Computed values

[transition-state theory on rev-vdW-DF2//r²SCAN+rVV10] amorphous HfO2 with 6.7 OH per nm², full inhibitor layer of diethyl sulfide (bound by Et2S → Et2S*), 1.19 nm² cell, 2.5 molecules per nm² (remark: r2SCAN+rVV10 missed its lab check on layers' densities and losses; one patch of a glass that a learned potential made; this layer may not form): common logarithm of k_des in s⁻¹ for the molecularly adsorbed species leaving intact at 150 °C = 10.2, common logarithm of k_des in s⁻¹ for the molecularly adsorbed species leaving intact at 250 °C = 11.5, common logarithm of k_des in s⁻¹ for the molecularly adsorbed species leaving intact at 350 °C = 12.3, common logarithm of k_des in s⁻¹ for the molecularly adsorbed species leaving intact at 450 °C = 12.9
[r²SCAN-D4//ωB97X-D3(BJ)] vapor-phase elimination of atomic Cl from HfHCl2 to give HfHCl (remark: not checked against measurements): bond dissociation energy D_0 = 5.54 eV
[r²SCAN] InGaZnO4 in the amorphous state, O atom (bonded to 1 In and 2 Ga at 1.85 to 2.10 Å) (the higher in coupling of 2 such), non-defective cell, melt-quench realization 2 (remark: such values missed their lab check; a learned potential made the glass): nuclear quadrupole coupling constant C_Q of ¹⁷O = 5.18 MHz, EFG asymmetry parameter η = 0.25
[r²SCAN+rVV10] bare W(110) surface, Mo(CO)6 adsorbed on a full inhibitor layer of 1-hexyne (bound by BuCCH → C6H9* + ½ H2; 5.4 per nm²), less one molecule per cell,, simulation cell cross-section 1.48 nm² (remark: its electronic state is in doubt): minimum interatomic distance between C of the adsorbed molecule and H of the inhibitor layer = 2.57 Å, height of the precursor Mo atom above the topmost heavy atom of the undisturbed layer = 2.0 Å, net Bader charge of the adsorbed molecule = -0.03 e
[PBEsol at r²SCAN's lattice] zinc blende SiGe, P–H complex (P_Ge–H_i), an ordered alloy, charge 0, C3v symmetry, local vibrational mode: the 2nd highest of 4, a bend or wag of H across its bond to Si, 2-fold degenerate: ω_harm (64-site cell, 1 k-point) = 723 cm^-1
[RPBE//rev-vdW-DF2] reaction chd* → cyclo[CH2CHCHCHCHCH]* + H* on Ru(0001) precovered with 1.9 (EtCp) per nm², 1.59 nm² cell, chd: 1,3-cyclohexadiene (remark: any barrier to entering the layer is left out): E_a,app (from the gas-phase reactant) = 0.43 eV
[PBE0-D3(BJ)] gaseous Zn(mmp)2, mmp: 1-methoxy-2-methyl-2-propoxo: shortest Zn-O bond length (center to ligand) = 1.820 Å, longest Zn–O distance from central atom to ligand = 2.237 Å, intrinsic atomic orbital partial charge on the central zinc = 1.45 e, q_Bader(Zn), central atom = 1.30 e
[r²SCAN on HSE06 geometries] α-quartz silicon dioxide, Al–C complex (AlSi–CSi), charge +1, spin 1, about C1 symmetry, nucleus: O with 1 Si at 1.66 Å, with the most spin: ¹⁷O nuclear quadrupole coupling e²Qq/h = -15.3 MHz, atomic spin population (Voronoi partitioning) = 0.902 electrons